Computed values

At the r2SCAN+rVV10 level, Zn3Ga2Ge3N8 (P-4) shows a heat of formation of -0.4 eV atom⁻¹.
According to PET-MAD-S 1.6 (machine-learned potential), rhombohedral SrMgPd2 (R-3m, rhombohedral) has a K0 of 49 GPa.